Computed values

rhombohedral La4O (R-3m), S-for-O substitution (S_O), 1 of 7 replaced
functional: HSE
density of states within about 0.4 eV of the Fermi energy: 0.870 states/eV per atom

tetragonal Y2MnPt3Si4 (P-4m2), Ni-for-Mn substitution (Ni_Mn), 1 of 4 replaced
functional: r²SCAN
lattice parameter along the a axis: 4.103 Å
c-axis lattice parameter: 10.09 Å
average distance from the dopant site to its 4 nearest neighbors: 2.362 Å
relative change in volume per atom: 1.984 %

tetragonal Zr6Pb2O (P4/mnc), neutral missing Pb atom (V_Pb), 36-atom simulation cell, with respect to the elemental phases
functional: HSE
remark: doubtful: it includes the strain energy of another functional's geometry
formation energy: 3.7 eV

In2SeS (Pmn21)
functional: HISS
CBM effective mass: 0.18 mₑ

ScZr4N5, thin film exposing the (110) face, ~10 Å thick ({210} of the parent cubic lattice), outermost N replaced by P
functional: GGA-PBEsol
density of states within about 0.2 eV of the Fermi energy: 0.363 states/eV per atom

TaNb5As2P4 (P1), Ti substituting for Ta, 1 in 4
functional: r²SCAN
lattice parameter along the a axis: 3.377 Å
cell parameter along the b axis: 3.374 Å
c-axis lattice parameter: 17.49 Å
average distance from the dopant site to its 6 nearest neighbors: 2.539 Å
relative change in volume per atom: -0.028 %

LiZnPO4 (I-4), (100) surface, 9.5 Å film
functional: GGA-PBEsol
E_vac − E_VBM: 7.7 eV

trigonal PdAu3Ag5Sn3 (P3m1), In-for-Pd substitution (In_Pd), 1 of 4 replaced
functional: r²SCAN
remark: doubtful
substitutional energy: 0.3 eV

tetragonal Ta4RhGa (I422)
functional: optPBE-vdW
volume: 17 Å³ per atom

Ca2HFBrCl (I212121)
functional: SevenNet-0+D3(BJ) (machine-learned potential)
remark: doubtful: it relaxed to a cell whose proportions differ from the given one's by over 8%
volume: 18 Å³ per atom

tetragonal Au2CuAlTe4 (I-42m)
functional: PBEsol+D3
density of states within about 0.4 eV of the Fermi energy: 0.506 states/eV per atom

Ti2Sn3SSe9 (Cm), sheet, 1 layer
functional: HSE06+D3(BJ)
calculated energy band gap: 0.0 eV

triclinic Cs2AuCdO (P-1), neutral antisite Au on the Cd sublattice (Au_Cd), 30-atom simulation cell, with respect to the elemental phases
functional: HSE
remark: doubtful: it includes the strain energy of another functional's geometry
formation energy: 0.6 eV

trigonal Rb2RhF6(11-20) surface (P-3m1), film 11.8 angstroms in thickness
functional: r²SCAN
largest single-site spin moment (m_max): 0.680 μ_B

ZrAuCu (I4mm), (100) surface, 3.4 Å film
functional: GGA-PBEsol
vacuum work function: 3.7 eV

Sn3Si5Ge8 (I-4), Ga substituting for Si (site 2 of 3), 1 in 10
functional: GGA-PBEsol
remark: doubtful: it relaxed to a cell whose proportions differ from the given one's by over 8%
calculated occupied-unoccupied gap: 0.000 eV

tetragonal CaCoC (P4/nmm)
functional: r²SCAN
volume: 15 Å³ per atom

Al2O3 (Pbcn), Sn substituting for Al, 1 in 16
functional: r²SCAN
remark: doubtful: the cell isn't fully relaxed
net spin magnetic moment per cell: 1 μ_B
largest single-site spin moment (m_max): 0.222 μ_B

BaNi2Si (R-3m), (11-20) surface, 12.0 Å film
functional: HSE
remark: doubtful: it includes the strain energy of another functional's geometry
surface formation energy: 1.0 J/m^2

tetragonal YTaGe(100) surface (P4/nmm), film 8.0 angstroms in thickness
functional: vdW-DF3-opt1
density of states within about 0.2 eV of the Fermi energy: 0.859 states/eV per atom

monoclinic Ca2Cd2P3 (C2/m)
functional: PET-OMAD-S (machine-learned potential)
G_VRH: 34.84 GPa
modulus of elasticity (Hill average): 87.01 GPa
maximum zone-centre vibrational frequency of the computational cell: 408.0 1/cm
ν_H: 0.249
speed of sound (longitudinal, polycrystalline): 4.872 km s⁻¹
polycrystalline transverse sound velocity: 2.818 km s⁻¹

monoclinic ScZrCoSi2(001) surface (C2/m), film 8.2 angstroms in thickness
functional: HSEsol
vacuum work function: 3.5 eV

Ga2SeS (Cm), neutral Ga-on-Se antisite (site 2 of 3), 36-atom cell, from the pure elements
functional: optB88-vdW
remark: doubtful: it includes the strain energy of another functional's geometry
formation energy: 2.9 eV

tetragonal Ca2Ir2In (P4/mbm)
functional: r²SCAN
formation energy: -0.5 eV/atom